DFT results

Formula, Space group, Method, Result
CsCuInCl₆, C2, r2SCAN+U+rVV10, nearest neighbours (Cu–Cl) 2.30 Å; nearest neighbours (In–Cl) 2.45 Å; nearest neighbours (Cs–Cl) 3.39 Å
Ca2CrTaO6, P21/c, r2SCAN+U, volume 11 Å³ per atom
K₂TeCl₄, I4/mmm, HSE06, calculated band gap 2.9 eV
RhPt₂Sn₄, R-3m, r2SCAN, elastic constant (C11) 175 GPa; elastic constant (C12) 114 GPa; elastic constant (C13) 87.6 GPa; elastic constant (C33) 208 GPa; elastic constant (C44) 53.8 GPa; elastic constant (C14) 2.1 GPa
PaCoAu, Cmcm, r2SCAN, mean Bader charge (Pa) 1.43 e; mean Bader charge (Co) -0.80 e; mean Bader charge (Au) -0.63 e
Na3Tb2YTe6, C2/m, r2SCAN+rVV10, electron mass (along b) 0.40 m_e; electron mass (along a) 0.40 m_e; electron mass (normal to the ab plane) 0.62 m_e
Sc3Cr2Mn7, C2, r2SCAN, mean Bader charge (Sc) 1.47 e; mean Bader charge (Cr) -0.18 e; mean Bader charge (Mn) -0.58 e
Fr2AmB2O7, C2/c, r2SCAN, nearest neighbours (B–O) 1.35 Å; nearest neighbours (Am–O) 1.79 Å; nearest neighbours (Fr–O) 3.09 Å